Relaxed structures from a DFT study of F at the Σ3 (111)[1-10] symmetric tilt grain boundary (coherent twin) in fcc Al

They can include metastable forms and reference structures, such as a clean host or a free molecule. Learned potentials proposed many of the starting structures, and made any amorphous part.

A bicrystal and its third vector (Al143F), relaxed in r2SCAN:
144
Lattice="8.4739 4.8924 -0.005 -8.4739 4.8924 -0.0051 0.0001 -0.0287 27.8173" pbc="T T T"
Al -2.111 1.228 0.008
Al 0.713 1.227 0.002
Al -6.348 3.674 0.009
Al -3.524 3.676 0.002
Al -0.701 3.674 0.004
Al 2.124 3.673 0.002
Al 4.95 3.675 0.005
Al -4.938 6.118 0.005
Al -2.11 6.118 0.005
Al 0.713 6.119 0.002
Al 3.536 6.121 0.003
Al -0.699 8.566 0.002
Al -0.699 0.413 2.329
Al -4.936 2.86 2.33
Al -2.112 2.86 2.325
Al 0.713 2.858 2.325
Al 3.535 2.858 2.328
Al -6.348 5.305 2.325
Al -3.524 5.305 2.327
Al -0.7 5.305 2.33
Al 2.125 5.306 2.324
Al 4.95 5.311 2.33
Al -2.109 7.75 2.323
Al 0.713 7.75 2.325
Al -3.524 2.047 4.644
Al -0.701 2.044 4.64
Al 2.125 2.044 4.635
Al -7.759 4.488 4.637
Al -4.934 4.485 4.64
Al -2.113 4.485 4.635
Al 0.711 4.488 4.632
Al 3.534 4.493 4.638
Al 6.366 4.493 4.638
Al -3.524 6.932 4.631
Al -0.698 6.936 4.635
Al 2.128 6.936 4.635
Al 0.722 1.229 6.936
Al -0.697 3.676 6.949
Al 4.951 3.677 6.946
Al -4.932 6.115 6.949
Al -2.114 6.115 6.949
Al 0.705 6.122 6.936
Al -2.113 1.232 6.956
Al -6.35 3.676 6.954
Al -3.523 3.683 6.971
Al 2.13 3.674 6.955
Al 3.54 6.125 6.951
Al -0.703 8.567 6.955
Al -0.666 0.434 9.238
Al 2.094 5.327 9.233
Al 3.533 2.849 9.259
Al -4.934 2.859 9.282
Al -2.112 2.859 9.277
Al 0.712 2.867 9.257
Al -6.331 5.306 9.257
Al -3.523 5.339 9.309
Al -0.715 5.306 9.262
Al 4.951 5.302 9.274
Al -2.105 7.742 9.254
Al 0.716 7.759 9.257
Al 3.401 4.524 11.511
Al 6.5 4.523 11.511
Al 2.139 2.026 11.578
Al -0.676 2.067 11.584
Al -7.717 4.493 11.583
Al -4.904 4.517 11.6
Al -2.142 4.517 11.595
Al 0.671 4.493 11.578
Al -0.711 6.918 11.578
Al 4.951 6.9 11.582
Al 2.104 6.96 11.579
F 4.952 3.514 12.137
Al 0.703 1.181 13.918
Al -3.523 3.622 13.912
Al -0.692 3.625 13.908
Al 2.128 3.622 13.918
Al -4.946 6.064 13.916
Al -2.099 6.064 13.916
Al 0.725 6.073 13.918
Al 3.541 6.065 13.904
Al 6.362 6.065 13.905
Al -0.7 8.515 13.918
Al 2.121 8.518 13.908
Al 4.951 3.592 14.076
Al -0.703 1.981 16.244
Al 2.12 1.978 16.242
Al -4.934 4.433 16.239
Al -2.112 4.433 16.234
Al 0.725 4.43 16.243
Al -0.692 6.87 16.242
Al 2.132 6.873 16.239
Al 4.951 6.88 16.232
Al 0.703 9.322 16.243
Al 3.528 4.435 16.286
Al 6.374 4.435 16.286
Al -3.523 6.858 16.294
Al -2.11 2.798 18.558
Al 0.713 2.802 18.559
Al 3.53 2.796 18.573
Al -6.345 5.245 18.55
Al -3.523 5.237 18.569
Al -0.701 5.245 18.555
Al 2.121 5.25 18.571
Al 7.781 5.25 18.571
Al 4.951 5.254 18.568
Al -2.103 7.689 18.568
Al 0.715 7.694 18.559
Al 3.538 7.69 18.558
Al 0.718 1.171 20.879
Al -3.523 3.612 20.879
Al -0.7 3.616 20.874
Al 2.122 3.617 20.877
Al 4.951 3.619 20.873
Al -4.938 6.059 20.875
Al -2.109 6.059 20.875
Al 0.71 6.063 20.879
Al 3.538 6.064 20.877
Al 6.364 6.064 20.877
Al -0.694 8.509 20.877
Al 2.127 8.508 20.874
Al -0.698 1.985 23.191
Al 2.125 1.985 23.189
Al -4.933 4.43 23.195
Al -2.113 4.43 23.19
Al 0.713 4.432 23.188
Al 3.538 4.431 23.187
Al 6.363 4.431 23.187
Al -3.523 6.877 23.185
Al -0.698 6.877 23.189
Al 2.125 6.877 23.186
Al 4.95 6.877 23.189
Al 0.714 9.325 23.188
Al -2.114 2.801 25.496
Al 0.717 2.8 25.497
Al 3.54 2.8 25.5
Al -6.344 5.25 25.492
Al -3.524 5.248 25.499
Al -0.703 5.25 25.497
Al 2.127 5.243 25.498
Al 4.95 5.242 25.5
Al 7.774 5.243 25.498
Al -2.113 7.692 25.495
Al 0.71 7.693 25.497
Al 3.54 7.694 25.496
